* Sn2MoO4 in P21/c: r2SCAN+rVV10 ΔHf -1.72 eV/atom
* Li2C2O4·8H2O in P-1, #2: r2SCAN+rVV10 ΔHf -1.21 eV/atom
* MnAuGa in P63/mmc: r²SCAN crystallographic density Dx 10.92 g cm⁻³, energy above the convex hull of competing phases 13 meV per atom, atomization energy per atom 3.44 eV/atom, total DOS at the Fermi energy 0.39 per eV per atom
* (100) As2O3 surface in P21, #4: r2SCAN+rVV10 surface energy σ 0.55 J m-2
* Ni9Ge in P4/mmm: r²SCAN (remark: the magnetic order is undecided) net spin moment 0.51 μ_B/atom
* Li3Mn2(CO3)3F in Cc: r2SCAN+U volume 10.0 Å³/atom
* BaHgGe2O6 in P-31m, #162: r²SCAN volume 14.7 Å³/atom
* Mo5Si2 in P2, #3: r²SCAN volume 14.5 Å³/atom